First-principles data

MEAM (force field) run on MnFe3Co2 [Cmmm, no. 65] (remark: without LO-TO splitting) finished: highest zone-center phonon = 299 cm⁻¹
DFT (PBEsol) run on PtCuGa4 [P4/mmm, no. 123] (remark: without LO-TO splitting) finished: highest zone-center phonon = 218 cm⁻¹